Computed values

r2SCAN+rVV10 predicts that PH₃/a-InGaZnO₄, clean amorphous surface (molecular adsorption, coverage 0.86 nm⁻²) (remark: one small patch, and a learned potential made the glass) has a net Bader charge on the adsorbate of 0.21 e and a vacuum level shift on adsorption of -0.91 eV.
r2SCAN+rVV10 gives neodymium-doped HfO₂, antipolar orthorhombic phase (Pbca), 18.8% of cation sites doped, 4.69% of oxygen sites vacant as compensation (fully relaxed, single Hf₂₆Nd₆O₆₁ SQS) (remark: the antipolar phase is strongly distorted) a mean Bader charge of Nd of 2.19 e, a mean Bader charge of Hf of 2.72 e and a mean Bader charge of O of -1.38 e.
PBEsol on rescaled r2SCAN geometries predicts that an unsupported (100) film with a thickness of 0.69 nm, made of tetragonal niobium monoarsenide [I4₁md] (slab of 4 atomic layers, ordered H adlayer (2.4 atoms/nm²) on the top surface, 300 K, transport along [001]) (remark: not checked against measurements; a slightly lower magnetic state may exist) has a ballistic conductance per width (Fermi level shifted by -0.2 eV) of 0.951 G₀/nm, a ballistic conductance per width (Fermi level shifted by -0.1 eV) of 1.70 G₀/nm, a ballistic conductance per width (Fermi level shifted by +0.1 eV) of 2.68 G₀/nm and a ballistic conductance per width (Fermi level shifted by +0.2 eV) of 2.09 G₀/nm.
r2SCAN ΔSCF on r2SCAN+rVV10 geometries gives an O atom (in C4H11O3Si; bonded to C and Si; accepting an H bond from O) of the adsorbed product of the step O-Si(OEt)3* + H2O → O-Si(OH)(OEt)2* + EtOH (earlier: Si(OEt)4 binds at O-H and loses OEt as EtOH) on amorphous SiO₂ with a surface OH density of 4.1 nm⁻² (surface coverage 0.69 nm⁻²) (remark: not checked against measurements; one small patch, and a learned potential made the glass; the surface is metastable, as it has a lower form; the product may have lower forms) a core-level O 1s binding-energy shift (relative to O bonded to C and Si in gaseous Si(OEt)4) of 0.53 eV, an initial-state part of the O 1s shift (relative to O bonded to C and Si in gaseous Si(OEt)4) of 1.12 eV and a final-state (screening) part of the O 1s shift (relative to O bonded to C and Si in gaseous Si(OEt)4) of -0.59 eV.
r2SCAN+rVV10 gives t-ZrO₂ (P42/nmc) (in-plane cell vectors of the polar phase's (001) plane scaled by -2% biaxial strain, own orientation of lowest energy) (remark: not checked against measurements) a mean optical permittivity of 5.13.
LC-ωPBE-D3(BJ)/SMD//B3LYP-D4 gives the aqueous cleavage of the Si-O bond of Si(SiH3)3-OH (a cluster model of silicon) by HF2⁻ (3 further explicit waters, etchant at 1 mol/L, an alternative to the lowest path found, direct path with no adduct) (remark: this method missed its lab check) a Gibbs energy barrier at 25 °C (largest rise from the reactants or any minimum reached first) of 58.4 kJ/mol.
rev-vdW-DF2 predicts that the reaction CHNH* → CNH* + H* on Mo/Si-terminated tetragonal MoSi2(110) (remark: this method missed its lab check; a much lower path may exist) has an activation barrier from the adsorbed reactant of 1.59 eV.
harmonic transition-state theory on optB88-vdW//rev-vdW-DF2 predicts that the dissociation of adsorbed AlH₂F into adsorbed AlHF and H on Mo(110) (remark: the same calculation in rev-vdW-DF2 missed its lab check on barriers) has a log10 of the forward rate constant in s⁻¹ (200 °C) of 12.6, a log10 of the forward rate constant in s⁻¹ (300 °C) of 12.6, a log10 of the forward rate constant in s⁻¹ (400 °C) of 12.6, a log10 of the backward rate constant in s⁻¹ (300 °C, per site at unit coverages) of 11.4 and a log10 of the reaction probability per collision from the gas (300 °C) of 0.0.
LDA predicts that the polar Pca2₁ phase of ZrO₂ with 6.25 cat.% Yb and compensating vacancies on 1.56% of O sites (all stresses relaxed to zero, one SQS model Zr₃₀Yb₂O₆₃, homogeneous (not domain-wall) switching with polar and spacer layers swapped) (remark: not checked against measurements) has a switching barrier of 30.1 meV per formula unit, an energy of the reversed state relative to the start, with the dopants left in place of 15.7 meV per formula unit and a spontaneous polarization (half the charge switched along c) of 50.6 μC/cm².
LAK on r2SCAN geometries predicts that an O atom (bonded to 1 In, 2 Ga and 1 Zn at 1.84 to 2.25 Å) in In-Ga-Zn oxide (amorphous, 2:3:1 metal atomic ratio) (defect-free, melt-quenched sample 2) (remark: such values missed their lab check; a learned potential made the glass) has a quadrupole coupling C_Q of ¹⁷O of 2.87 MHz.
r2SCAN-D4//PBE0-D3(BJ) gives the gas-phase reaction W(CO)5(PEt3) → W(CO)4(PEt3) + CO (remark: this method missed its lab check) a bond dissociation enthalpy at 298 K of 202.2 kJ/mol.
B2GP-PLYP-D3(BJ)//ωB97X-D3(BJ) gives the gas-phase dissociative ionization e⁻ + Si(O)Me → SiO⁺ + CH3 + 2 e⁻ (remark: not checked against measurements) a thermochemical threshold energy at 0 K of 12.53 eV.
r2SCAN ΔSCF on r2SCAN+rVV10 geometries gives a B atom (bonded to 4 H, and to Si of the surface) of intact adsorbed BH3 on Si(100)-(2×1), with one H on each dimer atom (coverage 0.85 per nm²) (remark: not checked against measurements) a core-level B 1s binding-energy shift (relative to B bonded to 3 H in gaseous BH3) of -4.85 eV, an initial-state part of the B 1s shift (relative to B bonded to 3 H in gaseous BH3) of -1.24 eV and a final-state (screening) part of the B 1s shift (relative to B bonded to 3 H in gaseous BH3) of -3.61 eV.
ωB97M-V/C-PCM//B3LYP-D4 gives aqueous hydrolysis of the Si–O bond in the Hf silicate model cluster Si(OH)₃-OHf(OH)₃ with the assistance of H₃PO₄ (plus 3 explicit H2O, etchant conc. 1 M, proceeding associatively) (remark: this method missed its lab check; includes the metal's uptake of water; the metal may hold too few waters; forms with a further bridge, which can be much lower, were left out) a Gibbs energy of the reactant complex relative to the separated reactants (25 °C) of -95.8 kJ/mol, a Gibbs energy of the first transition state relative to the separated reactants (Si-O forms and H transfer, 25 °C) of -5.0 kJ/mol, a Gibbs energy of the first intermediate relative to the separated reactants (adduct, 25 °C) of -17.5 kJ/mol, a Gibbs energy of the second transition state relative to the separated reactants (H transfer, 25 °C) of -6.8 kJ/mol, a Gibbs energy of the second intermediate relative to the separated reactants (adduct, 25 °C) of -4.5 kJ/mol and a Gibbs energy of the product complex relative to the separated reactants (25 °C) of -91.0 kJ/mol.
harmonic transition-state theory on r2SCAN+rVV10//rev-vdW-DF2 gives the reaction Al(C2H5)(Cp)* → Al(C2H5)* + (Cp)* on Al-terminated RuAl(100) (remark: the same calculation in rev-vdW-DF2 missed its lab check on barriers; the barrier may be too low, as DFT didn't follow the whole path) a log10 of the forward rate constant in s⁻¹ (200 °C) of -1.6, a log10 of the forward rate constant in s⁻¹ (300 °C) of 1.0, a log10 of the forward rate constant in s⁻¹ (400 °C) of 2.8 and a log10 of the backward rate constant in s⁻¹ (300 °C, per site at unit coverages) of 4.1.
rev-vdW-DF2 predicts that the reaction Ni(iPr-dad)* → Ni(CH3CH(CH3)NCHCHNC(CH3)CH3)* + H* on Ni/Si-terminated NiSi(111) (iPr-dad: 1,4-diisopropyl-1,4-diazabutadiene) (remark: this method missed its lab check; the barrier may be far too high, as the path may not begin at the reactant's lowest pose) has an activation barrier from the adsorbed reactant of 0.96 eV.
LC-ωPBE-D3(BJ)/SMD//B3LYP-D4 predicts that the aqueous cleavage of the Si-Si bond of Si(SiH3)(PH2)(OH)-SiH3 (a cluster model of silicon with phosphorus) by OH⁻ (plus 3 explicit H2O, etchant conc. 1 M, proceeding associatively) (remark: this method missed its lab check) has a Gibbs energy of the product complex relative to the separated reactants (25 °C) of -90.9 kJ/mol.
optB88-vdW//rev-vdW-DF2 gives NHN(ad) → N₂(ad) + H(ad) on β-Mo₂N(001) (Mo/N-terminated) (remark: the same calculation in rev-vdW-DF2 missed its lab check) an activation barrier from the adsorbed reactant of 0.93 eV.
PBEsol gives randomly placed Al atoms on Ir sites in Ir [Fm-3m] (2.9 per 100 lattice sites) a root-mean-square displacement of the atoms from their lattice sites of 0.01 Å and a largest principal strain against the perfect crystal at equal volume (in any cell, uncertain by up to 2 points) of 0.1 %.
r²SCAN predicts that an In atom (bonded to 5 O at 2.06 to 2.61 Å) in amorphous In-Ga-Zn oxide (In:Ga:Zn = 4:2:3) (defect-free, quenched sample 2) (remark: such values missed their lab check, which had only other elements; a learned potential made the glass; the sign means little, as η is near 1) has a quadrupole coupling C_Q of ¹¹⁵In of -138 MHz and a field-gradient asymmetry η of 0.94.
B2GP-PLYP-D3(BJ)//ωB97X-D3(BJ) gives NH₂⁻ formation via Ga atom loss upon electron attachment to gas-phase Ga(NH₂) (remark: not checked against measurements) a thermochemical threshold energy at 0 K of 3.04 eV.
B2GP-PLYP-D3(BJ)//ωB97X-D3(BJ) gives the gas-phase ion-pair formation e⁻ + ZrF3(OH) → ZrF3⁺ + OH⁻ + e⁻ (remark: not checked against measurements) a thermochemical threshold energy at 0 K of 11.76 eV.
LAK on r2SCAN geometries gives an O atom (bonded to 2 In, 1 Ga and 1 Zn; 3.73 Å from the defect) at interstitial H (charge -1; as a hydroxyl; nearest metals Zn at 2.5 Å, Zn at 2.6 Å, In at 2.7 Å, In at 2.9 Å and Zn at 2.9 Å) in amorphous In-Ga-Zn oxide (In:Ga:Zn = 2:1:3) (remark: such values missed their lab check; a learned potential made the glass; it may ionize in a larger cell; metals trap two of the electrons, and in HSE06 such forms are almost never as stable as charge +1) a quadrupole coupling C_Q of ¹⁷O of -2.85 MHz.
HSE06 on r2SCAN geometries gives an O atom (bonded to 3 In and 1 Zn; 3.92 Å from the defect) at an O vacancy holding two H (charge 0; as two H on metals; the missing O was bonded to 2 In, 1 Ga and 1 Zn; nearest metals In at 2.1 Å, In at 2.1 Å, Ga at 2.3 Å, Zn at 2.8 Å and Ga at 3.3 Å) in In-Ga-Zn oxide (amorphous, 3:1:2 metal atomic ratio) (remark: such values missed their lab check; a learned potential made the glass; includes a lasting rearrangement of the glass) a quadrupole coupling C_Q of ¹⁷O of 1.60 MHz.
transition-state theory with Eckart tunneling on ωB97M-V//ωB97X-D3(BJ) predicts that the reaction SiCl(CH₃)₃(g) + SiH₄(g) → CH₃Si(CH₃)₂SiH₃(g) + HCl(g) (remark: not checked against measurements) has a log10 of the reaction probability per collision (100 °C, high-pressure limit) of -38.2, a log10 of the reaction probability per collision (200 °C, high-pressure limit) of -30.8, a log10 of the reaction probability per collision (300 °C, high-pressure limit) of -25.9 and a log10 of the reaction probability per collision (400 °C, high-pressure limit) of -22.5.
scalar-relativistic CCSD(T) gives an isolated pair of neutral Li and Hf atoms (lowest electronic state found, relative to the separate atoms) (remark: not checked against measurements; lacks spin-orbit coupling, which matters here) an interaction energy (1.3 Å apart) of 9.056 eV, an interaction energy (1.4 Å apart) of 6.135 eV, an interaction energy (1.5 Å apart) of 4.312 eV, an interaction energy (1.6 Å apart) of 3.076 eV, an interaction energy (1.8 Å apart) of 1.595 eV and an interaction energy (2 Å apart) of 0.682 eV.
HSE06 gives Cl_S in free-standing monolayer 2H-MoS₂ under 2% biaxial tensile strain (remark: a lower bound, as the guest's own compounds aren't counted; not checked against measurements) a formation energy when neutral (Mo-rich, with Cl from Cl2 gas) of -0.25 eV and a formation energy when neutral (S-rich, with Cl from Cl2 gas) of 1.20 eV.
PBE0-D3(BJ)/SMD//B3LYP-D4 predicts that the aqueous Si(GeH₃)(OH)₂-GeH₃ + NH₂O⁻ reaction (Si–Ge cleavage, SiGe cluster model) (plus 3 explicit H2O, etchant conc. 1 M, proceeding associatively) (remark: this method missed its lab check) has a Gibbs energy of the product complex relative to the separated reactants (25 °C) of -83.8 kJ/mol.
optB88-vdW//rev-vdW-DF2 gives the reaction SiH2I2* → SiHI2* + H* on Si-terminated tetragonal WSi2(112) (remark: the same calculation in rev-vdW-DF2 missed its lab check) an activation barrier from the adsorbed reactant of 0.22 eV and an energy of the transition state relative to the gas-phase reactant of -0.48 eV.
scalar-relativistic LDA predicts that an isolated neutral Ne–Xe atom pair (spin-polarized (unrestricted), lowest state found) (remark: unlike r2SCAN's) has a net number of unpaired spins (0.2 Å apart) of 0.00.
ωB97M-V/SMD//B3LYP-D4 gives the second transition state in the aqueous cleavage of the Si-Si bond of SiF-Si across the dimer of a nine-atom cage cut from Si(100) and capped with H (a cluster model of silicon) by HF (3 further explicit waters, etchant at 1 mol/L, associative path; at this point: Si-Si breaks) a Si-Si Wiberg bond order (bond to the leaving group) of 0.18, an intrinsic atomic orbital charge on the central Si of 1.10 e and an intrinsic atomic orbital charge on the leaving Si of -0.43 e.
optB88-vdW//rev-vdW-DF2 gives SiHCl3 adsorbed on Si-terminated C54-TiSi2(111) (remark: the same calculation in rev-vdW-DF2 missed its lab check on binding energies; an adsorbed state has a lower form, perhaps behind a barrier; a pose with a barely broken bond is lower; some starts fell apart, so it may be short-lived) a harmonic free energy of adsorption at 10 Pa (200 °C) of 0.71 eV, a harmonic free energy of adsorption at 10 Pa (300 °C) of 0.95 eV and a harmonic free energy of adsorption at 10 Pa (400 °C) of 1.18 eV.